Computed values

amorphous In-Ga-Zn oxide (In:Ga:Zn = 3:1:1), In atom (neighbours O at 2.09, 2.26, 2.27, 2.29, 2.31 and 2.34 Å; nearest metal Ga at 3.08 Å; 3.84 Å from the defect) at an O vacancy (charge +2; the missing O was bonded to 2 In and 1 Ga; nearest metals Ga at 1.8 Å, In at 2.0 Å, In at 2.5 Å, In at 3.4 Å and Zn at 3.5 Å) by DFT (r2SCAN) (remark: such values missed their lab check, which had only other elements; a learned potential made the glass; includes a lasting rearrangement of the glass; the sign means little, as η is near 1) → quadrupole coupling C_Q of ¹¹⁵In 170 MHz, field-gradient asymmetry η 0.90
a-In-Zn-O (cation ratio In:Zn = 2:1), In atom (bonded to 5 O; 2.79 Å from the defect) at an O vacancy (charge +2; the missing O was bonded to 3 In; nearest metals In at 2.3 Å, In at 2.7 Å, In at 2.8 Å, Zn at 2.9 Å and Zn at 3.0 Å) by LAK on r2SCAN geometries (remark: such values missed their lab check, which had only other elements; a learned potential made the glass; includes a lasting rearrangement of the glass) → quadrupole coupling C_Q of ¹¹⁵In 218 MHz
a-In-Zn-O (cation ratio In:Zn = 1:5), In atom (bonded to 6 O; 2.92 Å from the defect) at interstitial H (charge -1; as a hydroxyl; nearest metals Zn at 2.5 Å, Zn at 2.5 Å, Zn at 2.6 Å, Zn at 2.7 Å and In at 2.9 Å) by HSE06 on r2SCAN geometries (remark: such values missed their lab check, which had only other elements; a learned potential made the glass; it may ionize in a larger cell; metals trap two of the electrons, and in HSE06 such forms are almost never as stable as charge +1; includes a lasting rearrangement of the glass) → quadrupole coupling C_Q of ¹¹⁵In -153 MHz
a-In-Zn-O (cation ratio In:Zn = 5:1), In atom (bonded to 5 O; 3.96 Å from the defect) at an O vacancy (charge 0; the missing O was bonded to 3 In; nearest metals In at 1.7 Å, In at 1.8 Å, In at 2.1 Å, In at 3.5 Å and In at 3.8 Å) by LAK on r2SCAN geometries (remark: such values missed their lab check, which had only other elements; a learned potential made the glass; it may ionize in a larger cell) → quadrupole coupling C_Q of ¹¹⁵In 226 MHz
amorphous In-Ga-Zn oxide (In:Ga:Zn = 1:4:1), In atom (bonded to 6 O; 3.01 Å from the defect) at interstitial H (charge -1; as a hydroxyl; nearest metals Ga at 2.4 Å, Ga at 2.6 Å, Zn at 2.7 Å, Ga at 2.8 Å and In at 3.0 Å) by DFT (r2SCAN) (remark: such values missed their lab check, which had only other elements; a learned potential made the glass; it may ionize in a larger cell; metals trap two of the electrons, and in HSE06 such forms are almost never as stable as charge +1) → quadrupole coupling C_Q of ¹¹⁵In 172 MHz, field-gradient asymmetry η 0.44
amorphous In-Ga-Zn-O (In:Ga:Zn = 2:1:1), In atom (bonded to 6 O; 3.72 Å from the defect) at an O vacancy with one H 2.1 Å away (charge -1; as H on metal; the missing O was bonded to 2 In and 1 Ga; the metals nearest to the vacant site are Ga at 1.5 Å, In at 1.7 Å, In at 2.3 Å, Ga at 3.8 Å and In at 3.9 Å) by LAK on r2SCAN geometries (remark: such values missed their lab check, which had only other elements; a learned potential made the glass; metals trap two of the electrons, and in HSE06 such forms are almost never as stable as charge +1) → quadrupole coupling C_Q of ¹¹⁵In 232 MHz
a-In-Ga-O (cation ratio In:Ga = 2:1), In atom (bonded to 6 O; 2.55 Å from the defect) at interstitial H (charge +1; as a hydroxyl; nearest metals In at 2.3 Å, In at 2.5 Å, In at 2.8 Å, In at 2.8 Å and In at 2.8 Å) by DFT (r2SCAN) (remark: such values missed their lab check, which had only other elements; a learned potential made the glass) → quadrupole coupling C_Q of ¹¹⁵In 231 MHz, field-gradient asymmetry η 0.31
amorphous In-Ga-Zn-O (In:Ga:Zn = 10:1:1), In atom (bonded to 6 O; 3.82 Å from the defect) at an O vacancy (charge 0; the missing O was bonded to 3 In and 1 Zn; nearest metals In at 2.1 Å, In at 2.1 Å, Zn at 2.6 Å, In at 2.9 Å and Zn at 3.7 Å) by HSE06 on r2SCAN geometries (remark: such values missed their lab check, which had only other elements; a learned potential made the glass) → quadrupole coupling C_Q of ¹¹⁵In 151 MHz
a-In-Ga-O (cation ratio In:Ga = 1:1), In atom (bonded to 6 O at 2.05 to 2.43 Å), sample 5, generated by quenching, no defect introduced by HSE06 on r2SCAN geometries (remark: such values missed their lab check, which had only other elements; a learned potential made the glass) → quadrupole coupling C_Q of ¹¹⁵In -299 MHz
amorphous In-Ga-Zn-O (In:Ga:Zn = 2:3:1), In atom (bonded to 5 O; 3.27 Å from the defect) at an O vacancy holding two H (charge +2; as one H on metal and a hydroxyl; the missing O was bonded to 2 In and 1 Ga; nearest metals Ga at 1.8 Å, In at 2.1 Å, In at 2.5 Å, Ga at 2.9 Å and Zn at 3.1 Å) by HSE06 on r2SCAN geometries (remark: such values missed their lab check, which had only other elements; a learned potential made the glass) → quadrupole coupling C_Q of ¹¹⁵In 299 MHz
amorphous In-Ga oxide (In:Ga = 3:1), In atom (bonded to 6 O; 3.06 Å from the defect) at interstitial H (charge +1; as a hydroxyl; nearest metals Ga at 2.4 Å, In at 2.6 Å, In at 2.7 Å, In at 2.8 Å and In at 3.1 Å) by LAK on r2SCAN geometries (remark: such values missed their lab check, which had only other elements; a learned potential made the glass) → quadrupole coupling C_Q of ¹¹⁵In 132 MHz
a-In-Zn-O (cation ratio In:Zn = 1:3), In atom (bonded to 5 O; 3.66 Å from the defect) at interstitial H (charge +1; as a hydroxyl; nearest metals Zn at 2.4 Å, Zn at 2.4 Å, Zn at 2.5 Å, Zn at 2.5 Å and In at 3.0 Å) by HSE06 on r2SCAN geometries (remark: such values missed their lab check, which had only other elements; a learned potential made the glass; includes a lasting rearrangement of the glass; the sign means little, as η is near 1) → quadrupole coupling C_Q of ¹¹⁵In -59 MHz
amorphous phase of InGaZnO4 (270 K/ps quench), In atom (bonded to 4 O; to 5 O without the defect; 1.77 Å from the defect) at an O vacancy with one H 3.5 Å away (charge -1; as H on metal; the missing O was bonded to 1 In and 3 Zn; the metals nearest to the vacant site are In at 1.6 Å, In at 1.8 Å, Zn at 2.0 Å, Zn at 3.6 Å and In at 3.9 Å) by LAK on r2SCAN geometries (remark: such values missed their lab check, which had only other elements; a learned potential made the glass; metals trap two of the electrons, and in HSE06 such forms are almost never as stable as charge +1; includes a lasting rearrangement of the glass) → quadrupole coupling C_Q of ¹¹⁵In -208 MHz
amorphous In-Ga-Zn-O (In:Ga:Zn = 2:1:3), In atom (bonded to 5 O and 1 H; to 6 O without the defect; 2.00 Å from the defect) at an O vacancy holding one H (charge -1; as H on metal; the missing O was bonded to 2 In and 2 Zn; nearest metals In at 2.2 Å, In at 2.3 Å, Zn at 2.4 Å, Ga at 2.9 Å and Zn at 3.0 Å) by DFT (r2SCAN) (remark: such values missed their lab check, which had only other elements; a learned potential made the glass; it may ionize in a larger cell; metals trap two of the electrons, and in HSE06 such forms are almost never as stable as charge +1) → quadrupole coupling C_Q of ¹¹⁵In -168 MHz, field-gradient asymmetry η 0.49
amorphous In-Ga-Zn-O (In:Ga:Zn = 3:2:1), In atom (bonded to 6 O at 2.09 to 2.37 Å), sample 8, generated by quenching, no defect introduced by HSE06 on r2SCAN geometries (remark: such values missed their lab check, which had only other elements; a learned potential made the glass) → quadrupole coupling C_Q of ¹¹⁵In -140 MHz
amorphous In-Ga-Zn-O (In:Ga:Zn = 5:1:3), In atom (with a share of the trapped electrons; neighbours O at 2.07, 2.20, 2.30 and 2.44 Å; nearest metal In at 2.90 Å; 1.64 Å from the defect) at an O vacancy with one H 2.5 Å away (charge -1; as H on metal; the missing O was bonded to 3 In and 1 Zn; the metals nearest to the vacant site are In at 1.6 Å, In at 1.8 Å, Zn at 2.7 Å, In at 2.7 Å and In at 3.3 Å) by LAK on r2SCAN geometries (remark: such values missed their lab check, which had only other elements; a learned potential made the glass; metals trap two of the electrons, and in HSE06 such forms are almost never as stable as charge +1) → quadrupole coupling C_Q of ¹¹⁵In 272 MHz, field-gradient asymmetry η 0.65